First-principles data

Ti2CSn MAX phase (space group P63/mmc), neutral Ti interstitial, 32-atom cell, from the pure elements
functional: SevenNet-l3i5 (machine-learned potential)
E_f: 3.90 eV

ZrTiN2 (space group R-3m), neutral Zr-on-Ti antisite, 28-atom cell, from the pure elements
functional: r2SCAN
E_f: 0.09 eV

tetragonal InLiO (space group P4/mmm, No. 123), neutral In vacancy (V_In), 24-atom host supercell, chemical potentials taken from the elemental phases
functional: SevenNet-l3i5 (machine-learned potential)
E_f: 1.35 eV

orthorhombic ScTaB4 (space group Pmmm, No. 47), neutral Ta vacancy (V_Ta), 24-atom host supercell, chemical potentials taken from the elemental phases
functional: LDA
remark: doubtful: it includes the strain energy of another functional's geometry
E_f: 5.58 eV

WTiO4 (space group Pnc2), neutral O vacancy (next to 1 Ti and 2 W), 24-atom cell, from the pure elements
functional: r2SCAN
remark: doubtful: it includes the strain energy of another functional's geometry
E_f: 5.17 eV

orthorhombic Ta2W2CN3 (space group Cmm2, No. 35), neutral N vacancy (V_N) (next to 4 Ta and 2 W), 32-atom host supercell, chemical potentials taken from the elemental phases
functional: MACE-MPA-0 (machine-learned potential)
E_f: 2.36 eV

trigonal WMoN2 (space group P3m1, No. 156), neutral C interstitial (C_i), 32-atom host supercell, chemical potentials taken from the elemental phases
functional: PBEsol
E_f: 7.45 eV

monoclinic In3Ga2P3As2 (space group Cm, No. 8), neutral Ga-on-In antisite (Ga_In) (next to 1 As and 3 P), 30-atom host supercell, chemical potentials taken from the elemental phases
functional: revPBE+D3(BJ)
remark: doubtful: it includes the strain energy of another functional's geometry
E_f: -0.16 eV

monoclinic Sc4GaAl3N8 (space group Pm, No. 6), neutral N vacancy (V_N) (next to 2 Ga and 4 Sc), 32-atom host supercell, chemical potentials taken from the elemental phases
functional: RPBE
remark: doubtful: it includes the strain energy of another functional's geometry
E_f: 3.26 eV

cubic manganic oxide (space group Ia-3, No. 206), neutral Cu interstitial (Cu_i), manganese-rich, 40 atoms/cell
functional: PBEsol
E_f: 3.01 eV

monoclinic silicon(IV) oxide (space group C2, No. 5), neutral native O interstitial (O_i), oxygen-rich, 24 atoms/cell
functional: PBE
remark: doubtful: it includes the strain energy of another functional's geometry
E_f: 1.65 eV

trigonal MgCaZnO3 (space group P3m1, No. 156), neutral Zn vacancy (V_Zn), 24-atom host supercell, chemical potentials taken from the elemental phases
functional: r2SCAN
remark: doubtful: it includes the strain energy of another functional's geometry
E_f: 5.90 eV

HfMoCN (space group P3m1), neutral Hf vacancy, 36-atom cell, from the pure elements
functional: SevenNet-l3i5 (machine-learned potential)
E_f: 2.26 eV

trigonal CdZnO2 (space group P3m1, No. 156), neutral Zn-on-Cd antisite (Zn_Cd), 36-atom host supercell, chemical potentials taken from the elemental phases
functional: PBE
remark: doubtful: it includes the strain energy of another functional's geometry
E_f: -1.32 eV

orthorhombic La2GeSi (space group Amm2, No. 38), neutral La vacancy (V_La) (15-fold site), 32-atom host supercell, chemical potentials taken from the elemental phases
functional: PBE
E_f: 2.66 eV

tetragonal TiNbCN (space group P4/mmm, No. 123), neutral Ti-on-Nb antisite (Ti_Nb), 32-atom host supercell, chemical potentials taken from the elemental phases
functional: MACE-MPA-0 (machine-learned potential)
E_f: -1.04 eV

monoclinic Cu2Cd3Sn3O8 (space group C2, No. 5), neutral O vacancy (V_O) (next to 1 Cu and 1 Sn), 32-atom host supercell, chemical potentials taken from the elemental phases
functional: r2SCAN
E_f: 3.31 eV

Ge2Si7C3 (space group Cm), neutral C vacancy (site 2 of 3), 36-atom cell, from the pure elements
functional: MACE-MPA-0 (machine-learned potential)
E_f: 0.39 eV

KIr4O8 (space group I4/m), neutral O vacancy (site 2 of 2), 26-atom cell, from the pure elements
functional: PBE
E_f: 2.62 eV

triclinic CoNiSi4 (space group P-1, No. 2), neutral native Si interstitial (Si_i), 36-atom host supercell, chemical potentials taken from the elemental phases
functional: r2SCAN
remark: doubtful: it includes the strain energy of another functional's geometry
E_f: 4.38 eV

NbSiC2 (space group P63mc), neutral Nb interstitial, 32-atom cell, from the pure elements
functional: PBEsol
E_f: 1.44 eV

normal spinel magnesium aluminium oxide, neutral Al vacancy (V_Al), 28-atom host supercell, chemical potentials taken from the elemental phases
functional: MACE-MPA-0 (machine-learned potential)
E_f: 12.41 eV

trigonal Al4TeSe2S (space group P3m1, No. 156), neutral S vacancy (V_S), 32-atom host supercell, chemical potentials taken from the elemental phases
functional: LAK
remark: doubtful: it includes the strain energy of another functional's geometry
E_f: 4.41 eV

rock-salt lead monotelluride (space group Fm-3m, No. 225), neutral Pb vacancy (V_Pb), tellurium-rich, 32 atoms/cell
functional: PBE
remark: doubtful: it includes the strain energy of another functional's geometry
E_f: 1.15 eV